We ran r²SCAN+rVV10 on TlDySe2 [R-3m] and found that its me* (DOS) is 3.2 m_0, its effective conduction band density of states (300 K) is 1.4e+20 per cm³, its energy separation between the two lowest conduction bands is 0.01 eV, its hole eff. mass is 0.28 m_0, its effective hole mass for density of states calculations is 0.30 m_0 and its 300 K effective density of valence-band states NV is 4.2e+18 per cm³.

We ran r²SCAN+rVV10 on CuAlGeTe4 [I-4] and found that its me* (DOS) is 0.41 m_0, its effective conduction band density of states (300 K) is 6.6e+18 per cm³, its energy separation between the two lowest conduction bands is 1.36 eV, its hole eff. mass is 0.42 m_0, its effective hole mass for density of states calculations is 1.1 m_0 and its 300 K effective density of valence-band states NV is 2.9e+19 per cm³.